Computed values

Nb$_3$AlC$_2$ (space group P6$_3$/mmc, No. 194)
functional: PBEsol+SOC
density of states N(E) averaged over approximately E$_F$ ± 0.4 eV: 0.302 states/eV per atom